Computed values

## free-standing (-111) slab of monoclinic (P21/c) HfO2 with 5 cation layers, with 1 H2O taken up on each face per 44 Å² cell
r2SCAN+rVV10 results
remark: not checked against measurements; sensitive to the arrangement of H; the k-mesh can miss a band edge
electron affinity (EA) based on the bulk conduction band edge, averaged over the top and bottom surfaces: 1.89 eV